Calculated properties

BiBr (C2/m, no. 12) was studied in r²SCAN+rVV10, where its lowest optical phonon frequency equals 30 cm^-1 and its maximum phonon frequency ω_max equals 157 cm^-1.
Within r²SCAN+D4, Ti(SCN)2Cl2 (P-1, no. 2) is found to have a lowest optical phonon frequency of 46 cm^-1, a wavenumber of the highest vibrational mode at the Brillouin zone center with TO–LO splitting of 2153 cm^-1, a summed width of the hyperbolic frequency windows of 352 cm^-1 and a lowest IR-active phonon frequency of 76 cm^-1.
BaCaNCl (R3m, no. 160) was studied in r²SCAN+rVV10, where its lowest optical phonon frequency equals 93 cm^-1, its wavenumber of the highest vibrational mode at the Brillouin zone center with TO–LO splitting equals 482 cm^-1 and its summed width of the hyperbolic frequency windows equals 267 cm^-1.
LiCaCl3 (R3c) was studied in r²SCAN+rVV10, where its lowest optical phonon frequency equals 83 cm^-1 and its width of the negative-permittivity region between 30 and 330 cm⁻¹ equals 84 cm^-1.
Ga2S3 (Cmc21) was studied in r²SCAN+rVV10, where its lowest optical phonon frequency equals 75 cm^-1, its wavenumber of the highest vibrational mode at the Brillouin zone center with TO–LO splitting equals 443 cm^-1 and its summed width of the hyperbolic frequency windows equals 116 cm^-1.
Na4CaSb2 (R-3m, no. 166) was studied in r²SCAN+rVV10, where its lowest optical phonon frequency equals 65 cm^-1, its wavenumber of the highest vibrational mode at the Brillouin zone center with TO–LO splitting equals 230 cm^-1 and its Ca vibrational wavenumber (in phase with its own images) equals 139 cm^-1.
Li5I2Br3 (C2/m) was studied in r²SCAN+D4, where its lowest optical phonon frequency equals -4 cm^-1 and its wavenumber of the highest vibrational mode at the Brillouin zone center with TO–LO splitting equals 353 cm^-1.
Within r²SCAN+rVV10, RbNaBr2 (Fd-3m, no. 227) is found to have a lowest optical phonon frequency of 39 cm^-1, a wavenumber of the highest vibrational mode at the Brillouin zone center with TO–LO splitting of 178 cm^-1 and a Na vibrational wavenumber (in phase with its own images) of 132 cm^-1.
Ba4Mg3Ge20 (Pm-3n, no. 223) was studied in DFT-r2SCAN, where its lowest optical phonon frequency equals 23 cm^-1, its frequency of the highest optical mode at q = 0 neglecting LO–TO splitting equals 300 cm^-1 and its Ba vibrational wavenumber (in phase with its own images) equals 60 cm^-1.
Within r²SCAN+rVV10, RbScSe2 (R-3m, no. 166) is found to have a lowest optical phonon frequency of 80 cm^-1, a wavenumber of the highest vibrational mode at the Brillouin zone center with TO–LO splitting of 296 cm^-1 and a summed width of the hyperbolic frequency windows of 143 cm^-1.
NaCdP (P63/mmc) was studied in r²SCAN+rVV10, where its lowest optical phonon frequency equals -62 cm^-1 and its wavenumber of the highest vibrational mode at the Brillouin zone center with TO–LO splitting equals 335 cm^-1.
Within r²SCAN+rVV10, Ba2SrI6 (P-62m) is found to have a lowest optical phonon frequency of 46 cm^-1 and a maximum phonon frequency ω_max of 140 cm^-1.
Within r²SCAN+rVV10, BaAg4Te3 (P4/mmm, no. 123) is found to have a lowest optical phonon frequency of 20 cm^-1, a wavenumber of the highest vibrational mode at the Brillouin zone center with TO–LO splitting of 145 cm^-1 and a Ba vibrational wavenumber (in phase with its own images) of 66 cm^-1.
Within r²SCAN+rVV10, GeSb2Se3S (R3m) is found to have a lowest optical phonon frequency of -22 cm^-1 and a wavenumber of the highest vibrational mode at the Brillouin zone center with TO–LO splitting of 261 cm^-1.
CaMg5Sb4 (P-3m1, no. 164) was studied in r²SCAN+rVV10, where its lowest optical phonon frequency equals 46 cm^-1, its wavenumber of the highest vibrational mode at the Brillouin zone center with TO–LO splitting equals 268 cm^-1 and its Ca vibrational wavenumber (in phase with its own images) equals 158 cm^-1.
Within r²SCAN+rVV10, BaY2Se4 (Pnma, no. 62) is found to have a lowest optical phonon frequency of 40 cm^-1 and a wavenumber of the highest vibrational mode at the Brillouin zone center with TO–LO splitting of 247 cm^-1.